Calculations on monoclinic magnesium zinc cadmium sulfide Mg4ZnCdS6 in C2/m, #12 with HSE06 yield a theoretical smallest valence-to-conduction band gap at the same k-point of 2.682 eV, a directionally averaged hole effective mass (harmonic mean) of 0.786 mₑ, a polycrystalline shear modulus in the Voigt-Reuss-Hill approximation of 46.69 GPa, a VRH Young's modulus of 117.7 GPa, a ν_H of 0.261 and a longitudinal wave velocity of the polycrystalline aggregate of 6.306 km/s. Calculations on rhombohedral magnesium calcium oxide MgCaO2 in R-3m, #166 (-2.4% equibiaxial strain in (0001)) with r²SCANh yield a theoretical smallest valence-to-conduction band gap at the same k-point of 6.320 eV.